At the HSE06 level, Ba on Hf's site next to Ba on Hf's site in monoclinic HfO2 [P21/c] (charge -1, spin 1/2, about C1 symmetry, nucleus: Ba with 9 O at 2.35 to 3.32 Å, part of the defect, 2.57 Å from the atom with the most spin) (remark: this charge is never the stable one; the isotropic part lacks core polarization) shows a principal ¹³⁷Ba hyperfine value (smallest in size) of -9.31 MHz, a principal ¹³⁷Ba hyperfine value (middle in size) of -9.68 MHz and a principal ¹³⁷Ba hyperfine value (largest in size) of -10.0 MHz.